DFT results

formula; system; method; remark; intrinsic coercive field from the path's steepest slope (forward) [MV/cm]; intrinsic coercive field from the path's steepest slope (backward) [MV/cm]
anion-doped polar o-Hf0.5Zr0.5O2 with 3.12% of the anion sites occupied by N and 1.56% of the O sites vacant as charge compensation; Hf16Zr16O61N2 SQS (one configuration), (001) film strained biaxially by -2%, collective polarization reversal, o-t-o path; r2SCAN+rVV10; "this method missed its lab check; real films switch at far lower fields"; 13.0; 9.7
polar orthorhombic (Pca21) ZrO2; (101) film at 0% biaxial strain, uniform polarization reversal with oxygen crossing the cation planes, through Pbcm; r2SCAN+rVV10; "this method missed its lab check; real films switch at far lower fields"; 14.1; 14.1
Sr-Sn co-doped wurtzite GaN with 12.5% Sr and 12.5% Sn on the cation sites; cell relaxed to zero stress, single Ga36Sr6Sn6N48 SQS, all units switched together via the layered hexagonal phase; DFT (PBEsol); "the same calculation in r2SCAN+rVV10 missed its lab check; real films switch at far lower fields"; 34.3; 32.1
polar Pca2₁ phase of Hf0.5Zr0.5O2 with 3.12 cat.% Ba and compensating vacancies on 1.56% of O sites; biaxially strained (-1%) (001) film, single Zr16Hf15BaO63 SQS, coherent polarization reversal by exchange of the polar and nonpolar spacer layers; r2SCAN+rVV10; "this method missed its lab check; real films switch at far lower fields"; 13.2; 10.8
polar o-Hf0.5Zr0.5O2 co-doped on the cation sublattice with Ba (3.12%) and Ta (6.25%); stress-free, single Zr15Hf14Ta2BaO64 special quasirandom structure, collective polarization reversal through the nonpolar tetragonal intermediate; DFT (PBEsol); "the same calculation in r2SCAN+rVV10 missed its lab check; real films switch at far lower fields"; 12.5; 12.3
polar orthorhombic (Pca21) HfO2 with N on 1.56% of the anion sites and F on 1.56% of the anion sites; stress-free, Hf32O62NF cell, uniform polarization reversal through the tetragonal structure; DFT (PBEsol); "the same calculation in r2SCAN+rVV10 missed its lab check; real films switch at far lower fields"; 19.2; 17.8
polar o-HfO2 co-doped on the cation sublattice with Ba (3.12%) and Ta (6.25%); zero stress, single Hf29Ta2BaO64 SQS cell, homogeneous polarization switching with polar and spacer layers interchanged; r2SCAN meta-GGA; "the same calculation in r2SCAN+rVV10 missed its lab check; real films switch at far lower fields"; 10.8; 14.3
polar Pca2₁ phase of ZrO2 with 6.25 cat.% In and compensating vacancies on 1.56% of O sites; -2% biaxially strained (111) film, disorder represented by a single Zr30In2O63 SQS, concerted polarization flip via Pbcm as the oxygens pass between cations from one side of their plane to the other; r2SCAN meta-GGA; "the same calculation in r2SCAN+rVV10 missed its lab check; real films switch at far lower fields"; 17.5; 14.1
polar Pca2₁ phase of HfO2 with 6.25 cat.% Gd and compensating vacancies on 1.56% of O sites; biaxially strained (-3%) (001) film, single Hf30Gd2O63 SQS, coherent polarization reversal by exchange of the polar and nonpolar spacer layers; DFT (PBEsol); "the same calculation in r2SCAN+rVV10 missed its lab check; real films switch at far lower fields"; 14.2; 9.4
wurtzite Al0.67Sc0.33N with Mg on 4.17% of the cation sites and Hf on 4.17% of the cation sites; stress-free, one quasi-random Al28Sc16Hf2Mg2N48 cell, uniform polarization reversal through the layered hexagonal structure; r2SCAN+rVV10; "this method missed its lab check; probably an upper bound; real films switch at far lower fields"; 9.2; 7.9
polar o-Hf0.5Zr0.5O2 co-doped on the cation sublattice with Sc (9.38%) and V (9.38%); fully relaxed, one Hf13Zr13Sc3V3O64 SQS, uniform shift-across (SA) switching path through Pbcm, O passing through the cation planes; DFT-LDA; "the same calculation in r2SCAN+rVV10 missed its lab check; real films switch at far lower fields"; 13.9; 11.6
Mg-Ti co-doped wurtzite AlN with 16.7% Mg and 16.7% Ti on the cation sites; (0001) film, +2% biaxial strain, Al32Mg8Ti8N48 SQS cell, homogeneous polarization switching via the h-BN-like structure; r2SCAN+rVV10; "this method missed its lab check; real films switch at far lower fields"; 14.5; 14.1